First-principles data

| formula | space group | system | theory | remark | result |
|---|---|---|---|---|---|
| Hf atom dissolved interstitially in amorphous Ti37Al27C36 | - | relaxed from the largest voids, mean over sites | PBEsol on r²SCAN geometries | not checked against measurements; a learned potential made the glass | insertion energy relative to bulk Hf -0.36 eV |
| Ir | Fm-3m | Ar–vacancy complex, Ar next to 12 Ir, including the vacancy's formation, Ar taken from Ar gas | RPBE on rescaled r²SCAN geometries | not checked against measurements | energy of solution ΔE_sol (ZPE not included) 8.49 eV; solution energy with zero-point vibrational energy (ZPVE) evaluated at the r2SCAN level 8.53 eV |
| Ni3Si | Pm-3m | rhenium interstitial (Re_{i}) | RPBE on r²SCAN geometries | not checked against measurements; it pushes an atom of Ni off its site | heat of solution of Re from bulk rhenium 4.49 eV |
| TiN | Fm-3m | Re on Ti's site, rich limits set by the pure elements or spontaneous vacancies, ignoring other compounds | RPBE on r²SCAN geometries | not checked against measurements | dissolution energy of Re from bulk Re (Ti-rich) 3.54 eV; dissolution energy of Re from bulk Re (N-rich) 1.77 eV |